Simulation summary

Calculations on RbNaTiO3 [#15] with r2SCAN yield a total (electronic + ionic) dielectric constant of 9.9.
With r²SCAN+rVV10, we obtain for CsYbCoS3 [#63] (300 K) a cubic anharmonic force as a percentage of the harmonic force at classical thermal displacements of 21, a four-phonon share of heat-carrying phonon scattering in per cent of 13 and a percent of lattice heat conduction due to interband phonon tunneling of 2.
With HSE06, we obtain for FeVO4·H2O [#2] an ε_inf of 4.06, a refractive index of 2.01, a birefringence magnitude of 0.093, an electronic zero-frequency reflectivity R(0) of 0.113 and a high-frequency polarizability α_∞ of 11.5 Å³ per formula unit.
Calculations on Co5MnSe8 [#216] (600 K) with r2SCAN yield a frequency below which phonons contribute 50% of κ_L in 100 nm grains of 65 cm^-1 and a frequency below which phonons contribute 90% of κ_L in 100 nm grains of 147 cm^-1.
With r2SCAN, we obtain for In4Sn3O12 [#2] an energy above the convex hull of 39 meV/atom, a cohesive energy E_c of 4.63 eV/atom, a density ρ of 7.23 g/cc and a formation enthalpy with spin-orbit coupling of -1.815 eV/atom. Experimentally, In4Sn3O12 (rhombohedral, R-3) has a density of 7.303 g/cm³ (calculated X-ray density, X-ray diffraction).
Calculations on CsNi(CN)2Br [#139] with r2SCAN yield a lattice vibrational free energy at 50 K of 77 meV/atom, a lattice vibrational free energy at 100 K of 72 meV/atom, a lattice vibrational free energy at 200 K of 54 meV/atom, a lattice vibrational free energy at 298 K of 27 meV/atom, a lattice vibrational free energy at 600 K of -92 meV/atom and a lattice vibrational free energy at 1000 K of -303 meV/atom.
With r²SCAN and r²SCAN+rVV10, we obtain for NiGeSe3 [#12] a wavenumber of the highest-lying longitudinal polar phonon of 316 cm^-1.
With r2SCAN, we obtain for B-niobium pentoxide a phonon cut-off frequency ν_max of 973 cm^-1, a maximum longitudinal phonon frequency at the Gamma point of 973 cm^-1, a DOS-weighted average phonon frequency ω_av of 384 cm^-1, a Debye temperature from the first moment of the phonon density of states of 737 K, a width of the largest phonon bandgap of 0 cm^-1 and a zero-point vibrational energy (ZPVE) of 71.4 meV/atom.
With HSE06 + spin-orbit coupling, we obtain for holes in Sr2PdTiO6 [I4/m] a thermoelectric power at 600 K and a carrier density of 1e+18 cm⁻³ of 854 μV/K, a thermoelectric power at 600 K and a carrier density of 1e+19 cm⁻³ of 656 μV/K, a thermoelectric power at 600 K and a carrier density of 1e+20 cm⁻³ of 458 μV/K and a thermoelectric power at 600 K and a carrier density of 1e+21 cm⁻³ of 265 μV/K.
Calculations on BaMg2S3 [#71] (300 K) with r2SCAN yield a wavenumber below which vibrational modes carry 50% of the heat current of 64 cm^-1 and a wavenumber below which vibrational modes carry 90% of the heat current of 244 cm^-1.
Calculations on holes in ReP3 [Pnma] with r²SCAN + spin-orbit coupling (remark: The undoped crystal's own electrons and holes change the coefficient by 10 μV/K or more up to 10¹⁸ per cm³ at 300 K, up to 10²⁰ at 600 K and up to 10²⁰ at 900 K, and the second set's often at heavier doping and lower temperature too. Those values, of which some even have their sign reversed, hang on the gap, and on giving electrons and holes the same relaxation time. r2SCAN usually makes a gap too narrow. HSE06 gives these bands a gap of 0.39 eV) yield a thermoelectric power at 600 K and a carrier density of 1e+18 cm⁻³ of -30 μV/K, a thermoelectric power at 600 K and a carrier density of 1e+19 cm⁻³ of 26 μV/K, a thermoelectric power at 600 K and a carrier density of 1e+20 cm⁻³ of 150 μV/K and a thermoelectric power at 600 K and a carrier density of 1e+21 cm⁻³ of 77 μV/K.
Calculations on valence-band holes in Sr3Zr2O7 [#139] with HSE06 + spin-orbit coupling yield a thermoelectric power at 600 K and a carrier density of 1e+18 cm⁻³ of 730 μV/K, a thermoelectric power at 600 K and a carrier density of 1e+19 cm⁻³ of 532 μV/K, a thermoelectric power at 600 K and a carrier density of 1e+20 cm⁻³ of 338 μV/K and a thermoelectric power at 600 K and a carrier density of 1e+21 cm⁻³ of 168 μV/K.
With HSE06 + spin-orbit coupling, we obtain for holes in AgBi2CuO2Se2 [P-4m2] a thermoelectric power at 300 K and a carrier density of 1e+18 cm⁻³ of 582 μV/K, a thermoelectric power at 300 K and a carrier density of 1e+19 cm⁻³ of 386 μV/K, a thermoelectric power at 300 K and a carrier density of 1e+20 cm⁻³ of 203 μV/K and a thermoelectric power at 300 K and a carrier density of 1e+21 cm⁻³ of 92 μV/K.
Calculations on electrons in Li2In2GeS6 [Cc] with r²SCAN + spin-orbit coupling yield a thermoelectric power at 900 K and a carrier density of 1e+18 cm⁻³ of -540 μV/K, a thermoelectric power at 900 K and a carrier density of 1e+19 cm⁻³ of -344 μV/K and a thermoelectric power at 900 K and a carrier density of 1e+20 cm⁻³ of -162 μV/K.
Calculations on Ca2Pd2Ag [Immm] with r2SCAN yield a temperature coefficient of resistivity at 300 K of 0.35 % per K, a resistivity ρ at T = 77 K of 1.4 uOhm cm, a resistivity of a 8 nm nanowire along the most favorable of the three axes at 300 K of 22 uOhm cm, a 300 K current-weighted mean free path of conduction electrons of 25 nm, a Drude momentum relaxation time at 300 K of 30 fs and a carrier thermal conductivity at 300 K according to the Wiedemann–Franz law of 100 W m⁻¹ K⁻¹.
With r²SCAN+U, we obtain for V4O9 [#12] a minimum V–O interatomic distance of 1.59 Å.
Calculations on Ag6TaVS8 [#115] with HSE06 yield an ε_inf of 4.55, a refractive index of 2.13, a birefringence magnitude of 0.001, an electronic zero-frequency reflectivity R(0) of 0.131 and a high-frequency polarizability α_∞ of 55.0 Å³ per formula unit.
With r2SCAN, we obtain for CuAl5Se8 [#5] a c_V(298 K) of 0.380 kJ/(kg K).
With r²SCAN+rVV10 and PBEsol+U, we obtain for Cs2Pt3US6 [#69] a total (electronic + ionic) dielectric constant of 11.8.
Calculations on Sr2SnF8 [#12] with r2SCAN (remark: has imaginary modes) yield a most imaginary phonon frequency of -32 cm^-1, a phonon cut-off frequency ν_max of 657 cm^-1 and a maximum longitudinal phonon frequency at the Gamma point of 657 cm^-1.
Calculations on NiGeS3 [#12] with r²SCAN + spin-orbit coupling (remark: The undoped crystal's own electrons and holes change the coefficient by 10 μV/K or more up to 10¹⁹ per cm³ at 900 K, and the second set's often at heavier doping and lower temperature too. Those values, of which some even have their sign reversed, hang on the gap, and on giving electrons and holes the same relaxation time. r2SCAN usually makes a gap too narrow) yield an intrinsic electrical conductivity divided by the relaxation time at 600 K of 0.00081 ×10¹⁸ per Ω m s and an intrinsic electrical conductivity divided by the relaxation time at 900 K of 0.034 ×10¹⁸ per Ω m s.
Calculations on the Cu 2p core level of Heusler Cu2ZrIn (reference: copper, in space group 225) with r2SCAN yield a binding energy with respect to E_F of 933.58 eV, a ΔBE of 0.88 eV, an initial-state shift of 0.84 eV and a screening contribution to the core-level shift of 0.03 eV.
Calculations on GeVO4 [Cmmm] (at 300 K) with r²SCAN+U yield a frequency below which phonons contribute 50% of κ_L in 100 nm grains of 188 cm^-1 and a frequency below which phonons contribute 90% of κ_L in 100 nm grains of 362 cm^-1.
Calculations on valence-band holes in BaCeO3 (barium cerate) [#74] with r²SCAN + spin-orbit coupling yield a maximum PF/τ at 300 K of 12 ×10¹⁰ W/(m K² s), a maximum PF/τ at 600 K of 33 ×10¹⁰ W/(m K² s) and a maximum PF/τ at 900 K of 49 ×10¹⁰ W/(m K² s).